Simulation summary

r2SCAN+rVV10 gives tetragonal (P42/nmc) Hf0.5Zr0.5O2:Pb with Pb at a cation-site fraction of 3.12% and compensating V_O at an O-site fraction of 1.56% (stress-free, one quasi-random Zr16Hf15PbO63 cell) (remark: not checked against measurements; the cell is held, and may deform if free) an ε∞ (mean) of 4.99.

LAK on r2SCAN geometries predicts that an O atom (bonded to 4 Zn; 3.40 Å from the defect) at an O vacancy (charge +2; the missing O was bonded to 2 In and 2 Zn; nearest metals Zn at 2.1 Å, In at 2.4 Å, In at 2.5 Å, Zn at 2.5 Å and In at 3.2 Å) in amorphous multicomponent oxide with In, Ga and Zn cations in a mole ratio of 3:1:2 (remark: such values missed their lab check; a learned potential made the glass) has a ¹⁷O QCC (C_Q) of -2.30 MHz.

r2SCAN+rVV10 predicts that bis(tert-butylimido)bis(dimethylamido)molybdenum adsorbed on a-Al2O3 with a surface OH coverage of 7.2 per nm² (2.22 nm² cell) (remark: not checked against measurements; includes a surface proton's move; one patch of a glass that a learned potential made; the slab has a lower form) has a molecular ΔE_ads (negative for binding) of -1.76 eV.

B2GP-PLYP-D3(BJ)//ωB97X-D3(BJ) gives the PbO + O⁻ channel of DEA to gaseous PbO2 (remark: not checked against measurements) a thermochemical onset at 0 K of 0.17 eV.

r2SCAN+rVV10 gives trimethyl(pyrrolidino)silane adsorbed on amorphous Si2N2O with 1.7 NH2, 3.4 OH and 3.4 NH per nm² (coverage 0.85 per nm², intact) (remark: one small patch, and a learned potential made the glass; the surface is metastable, as it has a lower form) a shortest N-H···N hydrogen bond length, from surface H to acceptor N of 1.98 angstrom, a largest change in Si–N bond distance upon adsorption of 0.023 angstrom and a largest change in C–C bond distance upon adsorption of 0.015 angstrom.

PBEsol on HSE06 geometries predicts that Cr on Ga's site in β-Ga2O3 (space group C2/m) (charge 0, spin 3/2, on the Ga site with 6 O at a mean 2.00 Å, about Cs symmetry, nucleus: Ga with 4 O at 1.83 to 1.86 Å, 3.3 Å from the atom with the most spin) has a ⁶⁹Ga quadrupolar coupling constant CQ of 15.2 MHz and a Voronoi spin population of the atom of 0.004 electrons.

r2SCAN with a full core hole gives an O atom (neighbours Ga at 1.92 Å (which has 5 O), In at 2.02 Å (5 O), In at 2.03 Å (6 O); 3.75 Å from the defect) at an O vacancy (charge 0; the missing O was bonded to 2 In, 1 Ga and 1 Zn; nearest metals Zn at 1.4 Å, In at 2.3 Å, In at 2.4 Å, Ga at 2.4 Å and Zn at 3.5 Å) in amorphous multicomponent oxide with In, Ga and Zn cations in a mole ratio of 2:1:1 (1 eV broadening, energy scale calibrated to ZnO's measured peak) (remark: such values missed their lab check; a learned potential made the glass; it may ionize in a larger cell) an O K-edge XANES onset energy at σ = 0.25 Mb of 531.86 eV, a center of mass of the O K-edge XAS spectrum between 528 and 548 eV of 539.02 eV, an O K-edge XANES peak energy (peak 1 of 4) of 534.4 eV, a photon energy of O K-edge absorption peak 2 of 4 of 539.9 eV, an O K-edge photoabsorption peak location (no. 3 of 4) of 544.7 eV and an O K-edge XANES peak energy (peak 4 of 4) of 547.2 eV.

transition-state theory on optB88-vdW//r2SCAN+rVV10 predicts that the reaction O-H* + HfCl4 → O-HfCl3* + HCl at a full inhibitor layer of acetic acid (bound by AcOH + OH* → C2H3O2* + H2O; 4.1 per nm²), less one molecule per cell, on amorphous MoO3 with 4.1 OH per nm² (a model of molybdenum's native oxide) (1.46 nm² cell, gas at 10 Pa) (remark: not checked against measurements; a structure isn't fully relaxed; from a constrained structure, not a true saddle; one patch of a glass that a learned potential made; the reference layer relaxed to a lower form; the true top may be higher; with estimated vibrations) has a kB T² d ln k/dT for the reaction from the adsorbed state at 250 °C of 0.29 eV, a log10 of the first-order rate constant for reaction of the adsorbed species, in s⁻¹, at 250 °C of 10.3 and a log10 of the reactive sticking coefficient at 250 °C of 0.0.

r2SCAN predicts that an extra Ru atom in amorphous Y2Si2O7 (charge +4, Fermi level at mid-gap, mean over cells' lowest sites) (remark: not checked against measurements; a learned potential made the glass) has an incorporation energy with respect to bulk Ru of 5.97 eV and an insertion energy relative to an isolated Ru atom of -0.31 eV.

ωB97M-V//ωB97X-D3(BJ) gives the gas-phase ion-pair formation e⁻ + CuF → Cu⁺ + F⁻ + e⁻ (remark: not checked against measurements) a thermochemical onset at 0 K of 8.58 eV.

harmonic transition-state theory on rev-vdW-DF2 predicts that the reaction Ti(N(CH3)2)* → Ti* + N(CH3)2* on Si/Ti-terminated Ti5Si3(0001) (remark: this method missed its lab check on barriers; the program warned about an electronic state) has a log10 k_fwd (s⁻¹) at 200 °C of 5.6, a log10 k_fwd (s⁻¹) at 300 °C of 6.9, a log10 k_fwd (s⁻¹) at 400 °C of 7.8 and a lg(k_rev/s⁻¹) at 300 °C, site-normalised, unit coverages of 7.1.

rev-vdW-DF2 predicts that an ordered monolayer of the alkene C20H40 (Si-H* + R-CH=CH2 → Si-CH2CH2R*, R = octadecyl) on H-terminated Si(111) (one H per surface Si atom) (3.91 molecules per nm², 2 per cell) (remark: this kind of calculation missed its lab check; such changes were mostly too negative) has a work function shift relative to the uncoated surface, from the vacuum potential step in the absence of band bending of -0.75 eV.

PBEsol with a finer k-mesh on r2SCAN+rVV10 geometries predicts that a shorted FeCAP made of (001)-oriented Pca21 Hf0.5Zr0.5O2 and (111)-oriented, zirconium-terminated ZrN electrodes (8 cation planes thick, ordered alloy, rock-salt ZrN strained to fit the film, abrupt single-domain model, polarization counted from cubic fluorite) (remark: the same calculation in r2SCAN+rVV10 missed its lab check; the electrode is strained by up to 6.7%; a band edge is near the Fermi level in r2SCAN+rVV10, so carriers may spill into the film; includes any change in the interface's bonding) has an electron barrier change ΔΦn upon polarization switching (away from the electrode minus toward it) of 0.56 eV.

harmonic transition-state theory on optB88-vdW//rev-vdW-DF2 predicts that breakdown of Ti(NH3)F3 already adsorbed on N/Ti-terminated TiN(100) into TiF3* and NH3* (remark: the same calculation in rev-vdW-DF2 missed its lab check on barriers) has a log10 k_fwd (s⁻¹) at 200 °C of 4.7, a log10 k_fwd (s⁻¹) at 300 °C of 6.3, a log10 k_fwd (s⁻¹) at 400 °C of 7.4 and a lg(k_rev/s⁻¹) at 300 °C, site-normalised, unit coverages of 9.1.

HSE06 gives interstitial W in zinc-blende GaSb (space group F-43m) (remark: a lower state may be missing; a charge may not be stable; a further charge may be stable; this method missed its lab check) a q_max (stable charge states) of 2 e.

r2SCAN gives a pair of substitutional titanium (replacing molybdenum) and interstitial carbon atoms in Mo (space group Im-3m) (108-site supercell, 2.19 Å apart, sharing 4 host neighbours, C beside 5 Mo) (remark: not checked against measurements; the interaction reaches far, so further shells and periodic images may matter) a binding energy of the complex (positive if association is favoured) of 0.240 eV.

r2SCAN-D4//ωB97X-D3(BJ) gives the gas-phase ion-pair formation e⁻ + CF2BrI → CF2Br⁺ + I⁻ + e⁻ (remark: not checked against measurements) a thermochemical onset at 0 K of 7.36 eV.

HSE06-D3(BJ)//r2SCAN+rVV10 predicts that the reaction [C5HF6O2]* + Hf(NMe2)4 → NMe2* + [C5HF6O2]Hf(NMe2)3* (Hf(NMe2)4 = tetrakis(dimethylamido)hafnium) at a full inhibitor layer of hexafluoroacetylacetone (enol) (bound by Hhfac + OH* → C5HO2F6* + H2O; 2.5 per nm²) on a-HfO2 with a surface OH coverage of 6.7 per nm² (1.19 nm² cell) (remark: not checked against measurements; from a constrained structure, not a true saddle; one patch of a glass that a learned potential made) has a ΔETS (vs. separated reactants) of 3.36 eV and an activation energy from the adsorbed state of 3.94 eV.

ωB97M-V//ωB97X-D3(BJ) gives gaseous Al(hfac) (name: (hexafluoroacetylacetonato)aluminium) a spin degeneracy of the electronic ground state of 1.

ωB97M-V//PBE0-D3(BJ) predicts that the gas-phase reaction Al(CH3CH(CH2)CH3)F2 → Al(CH3)F2 + CH3CHCH2 (remark: this method missed its lab check) has a heat of reaction, ΔH, at 298 K of 79.3 kJ mol⁻¹.

r2SCAN gives a freestanding 2.34 nm (110) film of Ta (space group Im-3m) (10 atomic layers, 300 K, current along [1-1-1], by projection on atomic spheres) a proportion of the total ballistic conductance G_bal in atomic plane 1, counting from the top of 10.4 %, a proportion of the total ballistic conductance G_bal in atomic plane 2, counting from the top of 8.2 %, a proportion of the total ballistic conductance G_bal in atomic plane 3, counting from the top of 10.2 %, a proportion of the total ballistic conductance G_bal in atomic plane 4, counting from the top of 10.5 % and a proportion of the total ballistic conductance G_bal in atomic plane 5, counting from the top of 10.6 %.

r2SCAN+rVV10 predicts that the etch step (*O)3SiH + HCl(g) → (*O)3SiCl + H2(g) (HCl replacing H) on α-cristobalite SiO2(101) with 4.9 Si-H per nm² (1.63 nm² cell) has a Si-Cl distance at the transition state (a bond that the reaction forms) of 2.63 Å, a H-H distance at the transition state (a bond that the reaction forms) of 0.93 Å, a chlorine–hydrogen separation in the transition state for the bond that breaks of 1.63 angstrom, a silicon–hydrogen separation in the transition state for the bond that breaks of 1.66 angstrom and a transition-state imaginary frequency ν‡ (lower limit) of 723 cm^-1.

r2SCAN ΔSCF gives an O atom (neighbours Zn at 1.98 Å (which has 4 O), Zn at 2.04 Å (4 O), In at 2.16 Å (4 O), In at 2.17 Å (5 O); 3.47 Å from the defect) at an O vacancy holding one H (charge -1; as H on metal; the missing O was bonded to 1 In, 1 Ga and 1 Zn; nearest metals Ga at 1.7 Å, Zn at 1.9 Å, Zn at 2.9 Å, In at 3.2 Å and In at 3.6 Å) in a-InGaZnO4 at a low density of 5.24 g/cm³ (remark: not checked against measurements; a learned potential made the glass; it may ionize in a larger cell; metals trap two of the electrons, and in HSE06 such forms are almost never as stable as charge +1; without the cell's charged background, about 0.2 eV higher per unit of positive charge) an O 1s core-level binding energy shift relative to the O average in the defect-free film of -1.00 eV.

r2SCAN predicts that the W_i defect in wurtzite InN (space group P63mc) (remark: the guest may have taken a host atom's site) has a Bader charge of the W atom in charge state +6 of 2.43 e.

r2SCAN+rVV10 predicts that few-layer MoS2 (5 layers, AbA BaB AcA CbC BcB stacking order) (sites lettered from the bottom, anions in capitals) (remark: not checked against measurements) has an electrostatic potential offset of layer 5 relative to layer 4 (averaged over each layer's atoms, layers labelled from the bottom) of -8.7 mV and a number of electrons transferred per unit area from layer 4 to layer 5 above it of 0.05 ×10¹² cm⁻².

r2SCAN+rVV10 on rev-vdW-DF2 geometries gives an ordered monolayer of the phosphonic acid C4H11O3P (R-PO(OH)2 → RPO3* + H2, R = butyl) on clean Co(0001) (3.17 molecules per nm², 1 per cell) (remark: this kind of calculation missed its lab check; such changes were mostly too negative) a ΔΦ of -1.39 eV.

detailed balance with unit sticking on optB88-vdW//rev-vdW-DF2 predicts that N2_ads on nickel (111) (remark: the same calculation in rev-vdW-DF2 missed its lab check on binding energies) has a log10(k_des/s⁻¹) at 200 °C of 10.0, a log10(k_des/s⁻¹) at 300 °C of 10.9 and a log10(k_des/s⁻¹) at 400 °C of 11.4.

scalar-relativistic r2SCAN predicts that the isolated neutral Ne–W diatomic system (lowest electronic state found, classical scattering by the repulsive part of the potential, W striking Ne at rest, by laboratory energy) (remark: not checked against measurements) has a −(1/N)(dE/dx)_n at E = 1011 eV of 595 eV Å², a −(1/N)(dE/dx)_n at E = 3033 eV of 1060 eV Å², a −(1/N)(dE/dx)_n at E = 10110 eV of 1860 eV Å² and a −(1/N)(dE/dx)_n at E = 30330 eV of 2780 eV Å².

PBE0-D3(BJ) gives gaseous BiMe2 a dipole moment μ of 0.12 D, a highest occupied molecular orbital (HOMO) energy of -5.34 eV, a calculated ΔE_HOMO-LUMO of 3.03 eV, an E_ZPE of 186.1 kJ mol⁻¹, a S°_298 of 333 J/(mol K) and a harmonic ν̃ of the most intense IR band of 478 cm^-1.

binary-encounter-Bethe (BEB) theory on Hartree-Fock orbitals with an ωB97M-V threshold predicts that gaseous TiCpBr2 (name: dibromo(cyclopentadienyl)titanium) (remark: not checked against measurements; Hartree-Fock's electronic state may differ from DFT's) has a Maxwellian electron-impact ionization rate coefficient at Te = 2 eV of 9.3e-16 m³/s, a Maxwellian electron-impact ionization rate coefficient at Te = 3 eV of 6.3e-15 m³/s, a Maxwellian electron-impact ionization rate coefficient at Te = 5 eV of 3.6e-14 m³/s and a Maxwellian electron-impact ionization rate coefficient at Te = 10 eV of 1.7e-13 m³/s.

r2SCAN+rVV10 gives the reaction Si-OH + H2O → Si-OH + H2O of one molecule with one Si-OH bond in amorphous Si36O75H6 cell representing SiO2 with one OH per six silicon atoms (at one 1.62 Å bond picked for a low transition state, with the attacked Si bonded to 4 O, and the leaving O to 1 H and 1 Si at an angle of 114° to the bond, at the transition state) (remark: the glass is a bond-switching model; the highest of 2 saddles) an imag. freq. (rest of host fixed) of 942 cm^-1, a distance of the departing oxygen atom from the attacked silicon atom of 1.76 angstrom, a distance between the attacked Si and the O of the molecule of 1.86 angstrom, a distance of the transferred hydrogen atom from the molecule's oxygen atom of 1.27 angstrom and an O(leaving)–H(transferred) distance of 1.15 angstrom.

PBEsol predicts that a rutile TiO2/GeO2 (001) superlattice (7 and 1 cation planes in turn, stress-free, space group C2/m, the ideal rutile cell's axes a ≤ b) (remark: not checked against measurements) has a lattice parameter a of 4.575 angstrom, a unit cell parameter b of 4.575 angstrom, a c lattice parameter of 2.936 angstrom, a volume per f.u. of 30.73 Å³ and a max. cell-angle deviation from 90° of 0.2 deg.